DFT results

otherwise H-covered diamond(110), reaction SiH2(g) → SiH2* (addition to dangling bonds; the Si atom bridges the two sites) at two bonded surface atoms (bare C and bare C), 1.07 nm² cell; r2SCAN+rVV10; length of the new Si-C bond in the product (shorter of two) 1.87 Å; length of the new Si-C bond in the product (longer of two) 1.87 Å